| formula | case | functional | remark | result |
|---|---|---|---|---|
| clean Ru(0001) | reaction HfCp(NMe2)3 → C11H22HfN3* + H* (by C-H scission; HfCp(NMe2)3 = (cyclopentadienyl)tris(dimethylamido)hafnium) at a full inhibitor layer of benzenethiol (bound by PhSH → C6H5S* + ½ H2; 1.9 per nm²), 1.57 nm² cell | optB88-vdW//r2SCAN+rVV10 | not checked against measurements; the inhibitors move aside, over an unknown barrier | transition-state energy (relative to the separated reactants) 0.27 eV; activation barrier (from the adsorbed state) 1.29 eV; shift of the transition-state energy by the inhibitor (inhibited less uninhibited surface, each at its best site) 2.44 eV; reaction energy (from the separated reactants to the adsorbed products) -0.35 eV |
| clean (100) surface of TiN | reaction [C6H6N]* + Si2Cl6 → Cl* + [C6H6N]Si(SiCl3)Cl2 at a full inhibitor layer of aniline (bound by aniline → C6H6N* + ½ H2; 4.5 per nm²), 1.78 nm² cell, gas at 10 Pa | transition-state theory on rev-vdW-DF2//r2SCAN+rVV10 | not checked against measurements; a higher saddle may lie on the way; its electronic state is in doubt; other bonds change too; with estimated vibrations | log10 of the net rate per site in s⁻¹, ignoring competing reactions (250 °C) -24.8; log10 of the net rate per site in s⁻¹, ignoring competing reactions (400 °C) -19.6; log10 of the net rate per site in s⁻¹, ignoring competing reactions (550 °C) -16.2 |
| bare W(110) | (diisopropylamino)silane adsorbed on a full inhibitor layer of aniline (bound by aniline → C6H6N* + ½ H2; 2.7 per nm²), 1.48 nm² cell, gas at 10 Pa | transition-state theory on r2SCAN+rVV10 | not checked against measurements; the inhibitors move aside, over an unknown barrier; with estimated vibrations | log10 of the equilibrium fractional coverage by the intact molecule, ignoring reactions (250 °C) 0.0 |
| F-terminated amorphous HfO2 (6.7 F nm⁻²) | reaction [C6H6N]H* + Ru(EtCp)2 → [C6H6N]Ru(EtCp)* + EtCpH (Ru(EtCp)2 = bis(ethylcyclopentadienyl)ruthenium) at a full inhibitor layer of aniline (bound by aniline → aniline*; 3.3 per nm²), less one molecule per cell,, 1.19 nm² cell | optB88-vdW//r2SCAN+rVV10 | not checked against measurements; one patch of a glass that a learned potential made; other bonds change too; the slab has a lower form | reaction energy (from the separated reactants to the adsorbed products) 0.75 eV; reaction energy (from the separated reactants to the separated products) 1.83 eV |
| methylated amorphous SiO2 (a model of SiOCH), with 2.8 Si-CH3 and 1.4 OH per nm², carrying the product of O-H* + Ru(dmpd)2 → O-Ru(dmpd)* + Hdmpd | H2 adsorbed, 1.45 nm² cell | transition-state theory on ωB97M-V//r2SCAN+rVV10 | not checked against measurements; one patch of a glass that a learned potential made; the precursor's own reaction is doubtful; the slab may have a lower form | Arrhenius activation energy of molecular desorption (250 °C) 0.48 eV; log10 of the rate constant of molecular desorption in s⁻¹ (150 °C) 9.6; log10 of the rate constant of molecular desorption in s⁻¹ (250 °C) 10.7; log10 of the rate constant of molecular desorption in s⁻¹ (350 °C) 11.4; log10 of the rate constant of molecular desorption in s⁻¹ (450 °C) 12.0 |
| clean Cu(111) | RuO4 adsorbed on a full inhibitor layer of butyl(dimethylamino)dimethylsilane (bound by SiMe2(nBu)(NMe2) → SiC8H20N* + ½ H2; 1.3 per nm²), less one molecule per cell,, 1.48 nm² cell | optB88-vdW//r2SCAN+rVV10 | not checked against measurements; a better pose may have been missed | molecular adsorption energy (negative if bound) -2.95 eV |